Calculated properties

Q: What does MACE-MPA-0+D3(BJ) (machine-learned potential) give for Ca$_{4}$ZnO$_{5}$ (I4)?
A: The lowest q = 0 optical phonon frequency ν$_{opt}$ (minus sign if imaginary) is 115.9 cm^-1.

Q: What does GGA-PBEsol give for Cd5OTe4 (I-4m2)?
A: The bulk modulus K is 48 GPa.

Q: What does PET-MAD-S 1.6 (machine-learned potential) give for Al2HfZn3 (P4/mmm)?
A: The volume is 15.9 Å3/atom.

Q: What does r2SCAN+SOC give for WP2 (Cmc21) (+2% biaxial strain in the (001) plane, other dimensions held)?
A: The density of states within about 0.2 eV of the Fermi energy is 0.187 states/eV per atom, the strain-induced change in total energy is 17.26 meV per atom and the average of the two in-plane principal stresses (tension taken as positive) is 8.889 GPa.

Q: What does GGA-PBEsol give for Be$_{2}$Zn$_{3}$CdS$_{4}$Te$_{2}$ (P1)?
A: The largest normal-mode wavenumber at the simulation cell's Brillouin-zone center is 548.5 cm^-1.

Q: What does r²SCAN give for SrZrP$_{2}$O$_{8}$ (P$\bar{3}$)?
A: The direction-averaged hole mass m$_{h}$ (harmonic mean) is 2.242 m_e.

Task: estimate the GGA-PBEsol result for Ba$_{2}$GaBiO$_{6}$ (Fm$\bar{3}$m).
Answer: calculated bandgap 0.00 eV

Q: What does GGA-PBEsol give for BaSr$_{3}$Sb$_{2}$O (I4mm)?
A: The ΔE$_{f}$ is -1.64 eV atom⁻¹.